* Au-Ga-Bi compound Au$_2$GaBi (C2/m, #12): r²SCAN avg. Bader charge (Au) -0.63 e, avg. Bader charge (Ga) 0.66 e, avg. Bader charge (Bi) 0.59 e
* Cu-Ag-In compound CuAg$_2$In$_4$ (C2/m, #12): r²SCAN avg. Bader charge (Cu) -0.33 e, avg. Bader charge (Ag) -0.37 e, avg. Bader charge (In) 0.27 e
* Y5InGa2 (I4/mcm): r²SCAN avg. Bader charge (Y) 1.39 e, avg. Bader charge (In) -2.68 e, avg. Bader charge (Ga) -2.13 e
* lanthanum titanium tantalum oxide (La$_3$Ti$_2$TaO$_{11}$) (Pmc2$_1$, #26): r²SCAN avg. Bader charge (La) 2.21 e, avg. Bader charge (Ti) 2.30 e, avg. Bader charge (Ta) 3.02 e, avg. Bader charge (O) -1.30 e